Calculated properties

FeGeOSe in Pca2_1, #29, free-standing 2D crystal, 1 layer | rVV10 (remark: not the ground state) | cleavage energy: 0.5 J/m2
Ta10Ge5Si in F222, #22 | DFT-HSE06 | near-Fermi-level density of states (DOS, window half-width ≈ 0.4 eV): 0.305 states/eV per atom
UNI in P4/nmm, #129, free-standing 2D crystal, 1 layer | HISS | net magnetic moment μ: 0.7 Bohr magnetons per atom
Nb4AlB in P4/mcc, (101) surface, 5.8 Å film | DFT-r2SCAN | average nearest-neighbor distance ⟨dNN⟩: 2.361 angstrom | height difference between the highest and lowest nuclei in the film: 4.580 angstrom | separation of the closest pair of atoms: 2.077 angstrom
Ba2MgAsSb in Cmc2_1, #36 | r²SCAN+rVV10+SOC | calculated min. direct gap: 1.351 eV
Ti2MoPd in Fm-3m, #225, neutral vacant Ti site, 32-atom cell, from the pure elements | DFT-r2SCAN | defect formation enthalpy ΔHf: 3.6 eV
Ba4ScNb3O12 in Im-3m, neutral O vacancy (next to 1 Nb and 1 Sc), 40-atom cell, from the pure elements | MACE-MPA-0 (machine-learned potential) | defect formation enthalpy ΔHf: 6.2 eV
Sc4SbBi3 in P2/c, (010) surface, 8.3 Å film | r²SCAN+SOC | surface energy per unit area: 0.9 J/m2
TiTaIr2(110) surface in P4/mmm, #123, 6.1 Å film | DFT-PBEsol | near-Fermi-level density of states (DOS, window half-width ≈ 0.2 eV): 0.868 states/eV per atom
BaCuSe2 in P4/nmm, #129 | DFT-HSE06 | near-Fermi-level density of states (DOS, window half-width ≈ 0.2 eV): 0.249 states/eV per atom
Rh4InSn6(001) surface in I-42m, #121, 14.5 Å film | r²SCAN+SOC (remark: doubtful) | near-Fermi-level density of states (DOS, window half-width ≈ 0.2 eV): 0.353 states/eV per atom
InGa2AlSe4 in P3m1, #156, Al-site Zn (next to 1 In and 3 Se), 1 in 6 | rVV10 (remark: doubtful) | total spin magnetic moment of the cell: 0.114 μB | maximum atom-resolved spin moment: 0.011 μB
BaCa2P2 in P-3m1, neutral P vacancy, 45-atom cell | DFT-r2SCAN | average outward displacement of the defect's nearest neighbors: 0.024 angstrom | largest atomic shift in the host crystal: 0.218 angstrom
MgCu5 in C2/m, #12 | DFT-PBEsol | bulk elastic modulus: 128 GPa
Sc2Pt2Ga(100) surface in Immm, #71, 8.5 Å film | DFT-HSE06 (remark: doubtful: it includes the strain energy of another functional's geometry) | surface energy per unit area: 1.6 J/m2
Ni5Ge(010) surface in Cmmm, #65, 20.7 Å film | HISS (remark: doubtful: it includes the strain energy of another functional's geometry) | surface energy per unit area: 1.2 J/m2
AgCuAl2Se4 in I-42m, (100) surface, 11.2 Å film | PET-OMat-S (machine-learned potential) | surface energy per unit area: 0.8 J/m2
SmPt2Ge2(100) surface in P4/nmm, #129, 4.3 Å film | DFT-PBEsol | near-Fermi-level density of states (DOS, window half-width ≈ 0.2 eV): 2.554 states/eV per atom | spin polarization P close to the Fermi level: 75.21 % | maximum atom-resolved spin moment: 5.603 μB
Ti2MoAl(110) surface in P4/mmm, #123, 9.1 Å film | rev-vdW-DF2 | near-Fermi-level density of states (DOS, window half-width ≈ 0.2 eV): 1.104 states/eV per atom
YZrGe(100) surface in P4/nmm, #129, 8.3 Å film | HSE12s | calculated E_gap: 0.0 eV
FeSn4 in P4/mcc | MACE-MPA-0 (machine-learned potential) | enthalpy of formation: 0.1 eV per atom
rock-salt cadmium oxide, neutral interstitial Li, 32-atom cell, O-rich | rSCAN (remark: doubtful: it includes the strain energy of another functional's geometry) | defect formation enthalpy ΔHf: -0.1 eV
VCr2Mn3 in P4/mmm, (101) surface, 8.0 Å film | DFT-PBEsol | surface energy per unit area: 3.6 J/m2
Ta5W3 in P4/mmm, Pb substituting for Ta (site 3 of 3), 1 in 20 | DFT-r2SCAN | a-axis length: 3.251 angstrom | lattice constant c: 13.07 angstrom | average bond length at the dopant site (14 nearest neighbors): 3.048 angstrom | ΔV_atom/V_atom: 0.924 %